Computed values

compound; case; method; remark; mean length of the stretching bonds [Å]
α-cristobalite SiO2(101) with 4.9 single silanols per nm²; "band of the C-C stretch of CH bonded to two C and Mg (the lower in wavenumber of 2 such; one mode per cell) at the reacting site after the step O-SiMe3* + MgCp2 → O-Mg(C5H5)* + Si(C5H5)Me3 (earlier: SiMe3(NMe2) binds at O-H and loses NMe2 as HNMe2), 1.6 nm² cell"; PBEsol; the product may have lower forms; 1.422